First-principles data

HfTi2Ga4 (Immm) (at 4 GPa) was studied in DFT (LDA), where its mean density of states in a window of roughly ±0.2 eV centred on EF equals 0.462 states/eV per atom.
MnWN₂ (P6₃/mmc) was studied in DFT-HSE06 (remark: doubtful: it includes the strain energy of another functional's geometry), where its formation enthalpy equals -0.3 eV per atom.
Within LDA+U, alpha-MnMoO4-type CrVO4 (C2/m) (at 4.5 GPa) is found to have a total magnetic moment per atom of 0.5 μB/atom.
Na2SiMoN4 (I-4) (+3% biaxial strain in the (001) plane) was studied in PBEsol+DMFT, where its highest long-lived on-site d-electron moment in the paramagnetic (PM) phase equals 0.052 μB and its largest equal-time local magnetic moment of any d shell equals 1.653 μB.
Ti₅Si (Cmmm) (at 5 GPa) was studied in PET-MAD-S 1.6 (machine-learned potential), where its enthalpy relative to the R32 phase equals 11.03 meV/atom.
PuIn₃ (Pm3̄m) was studied in DFT-PBEsol, where its cell volume per atom equals 24 Å^3/atom.
Within vdW-DF-cx, SrMnIn₃ (Pm3̄m) is found to have a highest spin magnetic moment among all atomic sites of 2.652 μB.
LaMg₅Ga₂ (Immm) was studied in TM, where its theoretical Eg equals 0.0 eV.
Within DFT-HSE06, AgAlTiS₄ (C2) is found to have a formation enthalpy of -1.0 eV per atom.
Mg₂OsGa₃ (R3̄m) was studied in SevenNet-l3i5 (machine-learned potential), where its formation enthalpy equals -0.2 eV per atom.
La₃CuSnSe₇ (P6₃) ((0001) in-plane biaxial strain of -1%) was studied in DFT-PBEsol, where its cell volume per atom equals 25 Å^3/atom.
Nb₅Sb (Cmmm) was studied in BEEF-vdW, where its mean density of states in a window of roughly ±0.2 eV centred on EF equals 0.870 states/eV per atom.